Computed values

- Zn2NbMg (space group P4/mmm, no. 123), neutral antisite Mg on the Nb sublattice, 32-atom cell, from the pure elements: optPBE-vdW defect formation energy 0.2 eV
- TlPd3H (space group Pm-3m, no. 221), neutral Pd vacancy, 40-atom cell, from the pure elements: HSE06 (remark: doubtful: it includes the strain energy of another functional's geometry) defect formation energy 1.1 eV
- Pt2CoZr (space group P4/mmm, no. 123), neutral Zr vacancy, 32-atom cell, from the pure elements: PBEsol defect formation energy 4.8 eV
- antiperovskite PdCo3N, neutral antisite Co on the Pd sublattice, 35-atom cell, from the pure elements: r2SCAN defect formation energy 0.4 eV